Computed values

* interstitial H in amorphous In-Sn oxide (In:Sn = 5:1), charge +1, as a hydroxyl whose O is bonded to In at 2.08 Å, In at 2.13 Å, with the next O 2.28 Å from H: r2SCAN (remark: a learned potential made the glass; this method's wavenumbers just missed their lab check) calculated harmonic O-H stretch frequency 3661 cm^-1, length of the O–H bond 0.970 Å, net atomic charge of H from Bader analysis 0.58 e
* a-In-W-Zn-O (In:W:Zn = 3:1:2) containing an H_i defect, q = +1, hydroxyl site: O coordinated by Zn (2.03 Å), In (2.24 Å), In (2.40 Å), next O 2.33 Å away from H: r2SCAN (remark: a learned potential made the glass; this method's wavenumbers just missed their lab check) calculated harmonic O-H stretch frequency 3658 cm^-1, length of the O–H bond 0.972 Å, net atomic charge of H from Bader analysis 0.61 e
* interstitial H in amorphous In2O3 (in cells of 150 atoms), q = +1, hydroxyl site: O coordinated by In (2.20 Å), In (2.30 Å), In (2.45 Å), next O 1.94 Å away from H: r2SCAN (remark: a learned potential made the glass; this method's wavenumbers just missed their lab check) calculated harmonic O-H stretch frequency 3518 cm^-1, length of the O–H bond 0.976 Å, net atomic charge of H from Bader analysis 0.57 e